With B3LYP-D4/C-PCM with 12 explicit outer waters, we obtain for aqueous [Zn(NH2OH)2(H2O)4]²⁺ (octahedral, singlet, ligand bound by 1 O on N and 1 amine N, protonated at O on N and amine N; ligand, in any protonation state: hydroxylamine) a mean bond length from Zn to the ligand's O on N of 2.100 Å, a d_av(Zn–N_amine) of 2.193 Å, a d_avg(Zn–OH₂) of 2.153 Å, a number of H-bonds donated by the solute to the outer waters of 10 and a total number of HBs accepted from the outer solvating waters of 5.